DFT results

Sc6Ru5Ag in P-3m1 by phonons alone in r2SCAN, at 300 K → r2SCAN electron mean free path at room temperature 14.2 nm
BaCu2As2 in I4/mmm by phonons alone in r2SCAN, at 300 K → r2SCAN electron mean free path at room temperature 3.9 nm
Cu3GeSe4 in I-42m by phonons alone in r2SCAN, at 300 K → r2SCAN electron mean free path at room temperature 8.5 nm
Li3Al2 in R-3m by phonons alone in r2SCAN, at 300 K → r2SCAN electron mean free path at room temperature 16.6 nm
Mg3HfIr4 in P4/mmm by phonons alone in r2SCAN, at 300 K → r2SCAN electron mean free path at room temperature 27.0 nm
Tb5AsSe5 in C2/m by phonons alone in r2SCAN, at 300 K → r2SCAN electron mean free path at room temperature 9.4 nm
Tb2Rh4Ga3 in Cmce by phonons alone in r2SCAN, at 300 K → r2SCAN electron mean free path at room temperature 5.7 nm
Tm2Zn17 in R-3m by phonons alone in r2SCAN, at 300 K → r2SCAN electron mean free path at room temperature 11.7 nm
Na3Pt7B2 in R-3m by phonons alone in r2SCAN, at 300 K → r2SCAN electron mean free path at room temperature 6.7 nm
Zr3SbN in Cmcm by phonons alone in r2SCAN, at 300 K → r2SCAN electron mean free path at room temperature 4.6 nm
Hf5Ga2C3 in R-3m by phonons alone in r2SCAN, at 300 K → r2SCAN electron mean free path at room temperature 10.5 nm
NdIr2P2 in P4/nmm by phonons alone in r2SCAN, at 300 K → r2SCAN electron mean free path at room temperature 7.0 nm
Sc2PdCu2 in I4/mmm by phonons alone in r2SCAN, at 300 K → r2SCAN electron mean free path at room temperature 10.4 nm
Zr4SiC2 in Cmcm by phonons alone in r2SCAN, at 300 K → r2SCAN electron mean free path at room temperature 4.3 nm
TiSn2 in Fddd by phonons alone in r2SCAN, at 300 K → r2SCAN electron mean free path at room temperature 10.4 nm
TiCu3Al2 in P63/mmc by phonons alone in r2SCAN, at 300 K → r2SCAN electron mean free path at room temperature 5.3 nm
Zr6N in P-31m by phonons alone in r2SCAN, at 300 K → r2SCAN electron mean free path at room temperature 3.5 nm
Hg3Tl3S in P21/m by phonons alone in r2SCAN, at 300 K → r2SCAN electron mean free path at room temperature 4.1 nm
MgTi4N5 in C2/m by phonons alone in r2SCAN, at 300 K → r2SCAN electron mean free path at room temperature 3.0 nm
W2Si in I4/mcm by phonons alone in r2SCAN, at 300 K → r2SCAN electron mean free path at room temperature 4.5 nm
La4Zn2O in I4/mmm by phonons alone in r2SCAN, at 300 K → r2SCAN electron mean free path at room temperature 6.8 nm
Ta3Se in P4/nmm by phonons alone in r2SCAN, at 300 K → r2SCAN electron mean free path at room temperature 5.0 nm
InHf4N3 in R3m by phonons alone in r2SCAN, at 300 K → r2SCAN electron mean free path at room temperature 6.5 nm
CaZnSi in P63/mmc by phonons alone in r2SCAN, at 300 K → r2SCAN electron mean free path at room temperature 7.6 nm